First-principles data

A Ga atom (bonded to 4 O; 3.66 Å from the defect) at an O vacancy (charge 0; the missing O was bonded to 1 In, 1 Ga and 2 Zn; nearest metals In at 1.6 Å, Zn at 1.8 Å, Ga at 2.3 Å, Zn at 2.8 Å and Ga at 3.4 Å) in a-InGaZnO4 obtained at a quenching rate of 270 K ps⁻¹ was studied in DFT-r2SCAN (remark: such values missed their lab check; a learned potential made the glass), where its ⁷¹Ga QCC (C_Q) equals 7.6 MHz and its EFG tensor asymmetry equals 0.88.